Computed values

- Ni₃Rh₂ in Immm, no. 71, (110) surface, slab: large: RPBE sulfur adsorption energy calculated with the RPBE functional -1.791 eV
- Pd3Pb in Pm-3m, (111) surface: RPBE sulfur adsorption energy calculated with the RPBE functional -0.69 eV
- Cu₃As in Pmmn, no. 59, (100) surface, slab: large: RPBE sulfur adsorption energy calculated with the RPBE functional -0.83 eV
- Pd7Au5 in P-4m2, (113) surface: RPBE sulfur adsorption energy calculated with the RPBE functional -1.35 eV
- ZnWF₆ in R3̄, no. 148, (011̄2) surface: RPBE (remark: relaxed again into space group P-1, with a volume 22% larger than its try's) sulfur adsorption energy calculated with the RPBE functional -0.35 eV
- YNiBiO in P4/nmm, no. 129, (102) surface, slab: large: RPBE sulfur adsorption energy calculated with the RPBE functional -1.983 eV
- La₂NiPt in Amm2, no. 38, (010) surface: RPBE sulfur adsorption energy calculated with the RPBE functional -3.01 eV
- MnNi₄Zn₃ in I4/mmm, no. 139, (101) surface, slab: large: RPBE sulfur adsorption energy calculated with the RPBE functional -1.64 eV